{"compound": "amorphous SiO2 surface with 4.1 OH groups per nm²", "system": "band of the bend of OH bonded to Si (mixed with the motion of the slab's own bonds; the 3rd highest in wavenumber of 3 such; one mode per cell) at the reacting site before the step O-H* + O-Hf(OH)3* → (O)2Hf(OH)2* + H2O (earlier: HfCl4 binds at O-H and loses Cl as HCl, then H2O replaces the grafted group's Cl with OH, releasing HCl (three times)), 1.5 nm² cell", "method": "r²SCAN+rVV10", "remark": "one small patch, and a learned potential made the glass", "fraction of the band's vibrational character from the assigned motion [%]": 73}
{"compound": "uncovered (110) face of molybdenum", "system": "band of the rock of CH3 bonded to Al (mixed with the rock of CH3 bonded to Al and Mo; the higher in wavenumber of 2 such; one mode per cell) at the reacting site after the step AlMe3 → AlMe2* + Me*, 1.1 nm² cell", "method": "r²SCAN+rVV10", "remark": "the product may have lower forms", "fraction of the band's vibrational character from the assigned motion [%]": 70}